DFT results

amorphous form of InGaZnO4, O atom (neighbours Ga at 1.90 Å (which has 4 O), In at 2.12 Å (5 O), In at 2.30 Å (5 O), In at 2.59 Å (6 O); 3.93 Å from the defect) at an O vacancy (charge +2; the missing O was bonded to 1 In, 1 Ga and 1 Zn; nearest metals In at 2.2 Å, Ga at 2.4 Å, Zn at 2.7 Å, Zn at 2.8 Å and In at 3.2 Å), 1 eV broadening, energy scale calibrated to ZnO's measured peak by r²SCAN with half a core hole (remark: not checked against measurements; a learned potential made the glass) -> oxygen K-edge photoabsorption cross section at peak 1 of 2 1.27 Mb, O K-edge absorption cross section at the 2nd of 2 peaks 1.03 Mb